First-principles data

Formula & Symmetry & System & Method & Remark & Result & experimental value \\
\hline
ScCuSnS$_{3}$ & P2$_{1}$/m & mercury at the copper position (Hg$_\text{Cu}$), 1 out of 6 & r2SCAN+SOC & doubtful: it includes the strain energy of another functional's geometry & substitution energy 2.09 eV & - \\
W2NiB2 & Immm & (010) surface, 4.5 Å film & hybrid DFT (HSE06) & - & ionization potential 5.19 eV & - \\
CaY2As2 & P4/mbm & - & DFT (PBEsol) & - & energy of formation -1.21 eV per atom & - \\
CaSnO$_{3}$ (calcium stannate) & Pnma & - & DFT (r2SCAN) & - & computed widest gap near the Fermi level 3.249 eV; computed gap between filled and empty levels 3.249 eV & optical gap 4.44 eV (perovskite) \\
BaLa2S4 & Cmcm & neutral S vacancy (next to 3 La), 28-atom cell & r2SCAN+D4 & doubtful: the moment doesn't fit the electron count, so bands are partly filled on this k-mesh & computed widest gap near the Fermi level 1.772 eV; computed gap between filled and empty levels 0.000 eV & - \\
LaZrAs & P4/nmm & neutral lanthanum antisite on the zirconium site (La$_\text{Zr}$), 24-atom simulation cell & DFT (PBEsol) & - & density of states within about 0.4 eV of the Fermi level 0.915 states/eV per atom & - \\
YLuO3 & R-3 & - & r2SCAN+SOC & - & volume 14.1 Å³ per atom & - \\
Ta2Nb2Cr6CoNi & P2/m & - & hybrid DFT (HSE06) & - & density of states within about 0.4 eV of the Fermi level 0.865 states/eV per atom & - \\
Ba$_{3}$Pd$_{3}$Cu & - & slab cut parallel to the (001) plane, roughly 15 angstroms thick, using the ordered phase's crystallographic axes, outermost palladium atoms replaced by zinc & HSEsol+SOC & - & density of states within about 0.2 eV of the Fermi level 0.450 states/eV per atom & - \\
ScCu4ZnAl2 & P4/mmm & neutral Cu-on-Sc antisite, 32-atom cell, from the pure elements & PET-OMAD-S (machine-learned potential) & - & defect formation energy 1.33 eV & - \\
Mg$_{11}$MnB$_{4}$N$_{12}$ & I4/mmm & middle one of the dopant pairs & MS-PBEl & - & net spin moment of the cell 10 μB; largest spin moment on one atom 4.283 μB & - \\
Hf$_{3}$Mn$_{8}$Al & P3m1 & neutral missing hafnium atom (v$_\text{Hf}$) (next to 4 Hf and 12 Mn), 36-atom simulation cell & DFT (PBEsol) & - & mean outward shift of the defect site's first shell of neighbours -0.018 Å; largest shift of a host atom 0.256 Å & - \\
TiNb$_{3}$C$_{2}$N$_{2}$ & R3m & neutral missing titanium atom (v$_\text{Ti}$), 32-atom simulation cell & HSE12 & - & density of states within about 0.4 eV of the Fermi level 0.224 states/eV per atom & - \\
Fe$_{2}$Pt$_{3}$ & Fdd2 & (010) slab, 12.9-Å-thick slab & DFT (PBEsol) & doubtful: the cells may differ in a second way, such as a distortion that only some of them made, so their differences needn't come from the stated change & net moment 1.44 μB per atom & - \\
Fe$_{2}$IrCo$_{2}$NiGa$_{2}$ & P-4m2 & neutral missing iridium atom (v$_\text{Ir}$), pure-element reservoirs, 32-atom supercell & vdW-DF-C09 & doubtful: it includes the strain energy of another functional's geometry & defect formation energy 1.47 eV & - \\
BeInAlSe$_{4}$ & I-4 & neutral aluminum antisite on the beryllium site (Al$_\text{Be}$), 56-atom simulation cell & DFT (r2SCAN) & - & mean outward shift of the defect site's first shell of neighbours 0.136 Å; largest shift of a host atom 0.137 Å & - \\